DFT results

Q: What does DFT (r2SCAN) give for Cs(NH3)NH2 (Pnma, No. 62) (remark: without LO-TO splitting)?
A: The ω_max(Γ) is 3490 cm^-1.

Task: estimate the DFT (r2SCAN) result for Cu8Ga2Al (C2/m, No. 12) (remark: without LO-TO splitting).
Answer: ω_max(Γ) 304 cm^-1

Task: estimate the DFT (r2SCAN) result for AgRhF4 (C2/c, No. 15).
Answer: static dielectric constant ε0 7

Q: What does r²SCAN+rVV10 give for orthorhombic germanium monosulfide (Pnma, No. 62)?
A: The linear thermal expansion coefficient αa at 300 K is 12.8 ppm/K, the b-axis CTE at 300 K is 11.4 ppm/K and the αc(300 K) is 8.9 ppm/K.

Q: What does r²SCAN+rVV10 give for Y3In3TiS8 (R-3m, No. 166)?
A: The √⟨u²⟩ per Cartesian component for Y at 298 K is 0.097 Å, the √⟨u²⟩ per Cartesian component for In at 298 K is 0.177 Å, the √⟨u²⟩ per Cartesian component for Ti at 298 K is 0.098 Å and the √⟨u²⟩ per Cartesian component for S at 298 K is 0.099 Å.

Task: estimate the r²SCAN+U result for Fe3TeO8 (P2, No. 3) (at a temperature of 300 K).
Answer: intragranular κ_lat along the a axis (grain size 100 nm) 6.6 W m⁻¹ K⁻¹, grain-interior phonon thermal conductivity parallel to b at 100 nm grain size 5.7 W m⁻¹ K⁻¹ and c-axis κph within one 100 nm crystallite 8.5 W m⁻¹ K⁻¹

Q: What does DFT (r2SCAN) give for wurtz-stannite Ag2CdGeS4?
A: The temperature coefficient of the valence band edge at 300 K (fixed lattice) is 0.07 meV/K, the zero-point renormalization of the valence band maximum at fixed lattice parameters is 43 meV and the electron–phonon renormalisation of the valence band maximum at 300 K with fixed lattice parameters is 49 meV.

Q: What does r²SCAN+U give for Ni5O8 (R-3m, No. 166) (at a temperature of 600 K)?
A: The third-order anharmonic force in classically sampled thermal configurations as a percent of the harmonic force is 18, the percent 4-phonon contribution to τ⁻¹ of heat-carrying phonons is 7 and the 100 × κC/(κP + κC) is 4.

Task: estimate the DFT (r2SCAN) result for CsZn4(BO3)3 (P2/c).
Answer: vibrational Helmholtz free energy at 50 K 87 meV atom⁻¹, vibrational Helmholtz free energy at 100 K 85 meV atom⁻¹, vibrational Helmholtz free energy at 200 K 74 meV atom⁻¹, vibrational Helmholtz free energy at 298 K 56 meV atom⁻¹, vibrational Helmholtz free energy at 600 K -31 meV atom⁻¹ and vibrational Helmholtz free energy at 1000 K -197 meV atom⁻¹

Task: estimate the HSE06 with spin–orbit coupling result for p-type carriers in As2TeSe2 (C2/m, No. 12).
Answer: Seebeck coefficient α for a doping density of 1e+18/cm³ at 900 K 281 μV/K, Seebeck coefficient α for a doping density of 1e+19/cm³ at 900 K 497 μV/K, Seebeck coefficient α for a doping density of 1e+20/cm³ at 900 K 311 μV/K and Seebeck coefficient α for a doping density of 1e+21/cm³ at 900 K 143 μV/K

Q: What does HSE06 with spin–orbit coupling give for electrons in Ag3Cu3P2S8 (P1)?
A: The (S²σ/τ)_max at T = 300 K subject to abs(S) ≥ 100 μV/K is 2.0 ×10¹⁰ W/(m K² s) and the (S²σ/τ)_max at T = 600 K subject to abs(S) ≥ 100 μV/K is 9.9 ×10¹⁰ W/(m K² s).

Task: estimate the r²SCAN and r²SCAN+rVV10 result for Sn2TeSe6 (C2/m, No. 12).
Answer: maximum polar-mode LO frequency ωLO 252 cm^-1

Q: What does DFT (r2SCAN) give for 4H-AlN (P63mc)?
A: The strongest IR peak position is 670 cm^-1, the intensity of the strongest IR band is 1332 km/mol, the total IR intensity is 2080 km/mol and the maximum polar-mode LO frequency ωLO is 917 cm^-1.
Experiment gives AlN (hexagonal, P63mc) a zone-centre LO phonon of 912 cm⁻¹ (single crystal, E1, infrared spectroscopy).

Task: estimate the DFT (r2SCAN) result for the Cs 3d core level of CsCeZnS3 (Cmcm) (reference: caesium, in space group 229).
Answer: EB referred to the valence-band maximum (VBM) 726.01 eV, ΔBE -0.59 eV, ΔBE (initial-state contribution) -1.62 eV and final-state screening contribution to the chemical shift 1.03 eV

Task: estimate the HSE06 with spin–orbit coupling result for electrons in the conduction band of CdCl2 (cadmium chloride) (R-3m, No. 166).
Answer: (PF/τ)_max (300 K) 2.5 ×10¹⁰ W/(m K² s), (PF/τ)_max (600 K) 6.9 ×10¹⁰ W/(m K² s) and (PF/τ)_max (900 K) 12 ×10¹⁰ W/(m K² s)

Q: What does HSE06 with spin–orbit coupling give for holes in PtSnSe4 (P2/m)?
A: The Seebeck coefficient α for a doping density of 1e+18/cm³ at 600 K is 524 μV/K, the Seebeck coefficient α for a doping density of 1e+19/cm³ at 600 K is 329 μV/K, the Seebeck coefficient α for a doping density of 1e+20/cm³ at 600 K is 152 μV/K and the Seebeck coefficient α for a doping density of 1e+21/cm³ at 600 K is 44 μV/K.